Calculated properties

Formula & Space group & Functional & Result \\
\hline
CaLaSn & I4/mmm, tetragonal & r²SCAN & Bader partial charge averaged over Ca sites 1.16 e; Bader partial charge averaged over La sites 1.34 e; Bader partial charge averaged over Sn sites -2.21 e \\
Ca$_{2}$MgPd$_{3}$As$_{4}$ & P-4m2, tetragonal & r²SCAN & density 6.13 g/cc \\
AgBr$_{2}$Cl$_{6}$ & C2/c, monoclinic & r2SCAN+rVV10 & shortest Cl–Cl bond length 2.06 Å; distance between the nearest bromine and chlorine atoms 2.38 Å; distance between the nearest silver and chlorine atoms 2.46 Å \\
Sr2RhZn3 & Pmm2 & r²SCAN & strontium 4d density of states at the Fermi energy per eV per strontium atom 0.44; rhodium 4d density of states at the Fermi energy per eV per rhodium atom 0.37; zinc 3d density of states at the Fermi energy per eV per zinc atom 0.008 \\